DFT results

With r2SCAN, we obtain for CaSn [I4/mmm] a real permittivity ε′ at 633 nm of -2.1 and an imaginary part of the relative permittivity at 633 nm of 16.
Calculations on CdNiCl5 [C2/c] with r2SCAN+U yield an energy above hull (E_hull) of 153 meV/atom and a calculated density of 3.48 g/cc.
With r2SCAN, we obtain for La6Pd2N [P21/c] an avg. Bader charge (La) of 0.96 e, an avg. Bader charge (Pd) of -1.93 e and an avg. Bader charge (N) of -1.81 e.
Calculations on rhombohedral magnesium rhodium arsenide Mg2Rh3As [R-3m] with r2SCAN yield a bulk modulus K of 153 GPa.